Computed values

Calculations on a surface Ru atom (bonded to 6 Al and 4 Ru, and to N of the adsorbate; 0.1 Å above the adsorbate-free surface's top heavy atom) beside intact adsorbed aniline on pristine RuAl (110) facet (coverage 1.00 per nm²) with r²SCAN ΔSCF on r²SCAN+rVV10 geometries (remark: its lab check passed, but had no case like this) yield a Ru 3d5/2 relative binding energy (substrate line set to zero) of 0.12 eV, an initial-state Ru 3d5/2 chemical shift referenced to the substrate signal of 0.22 eV and a Ru 3d5/2 XPS shift due to final-state effects, measured from the substrate's own peak of -0.10 eV.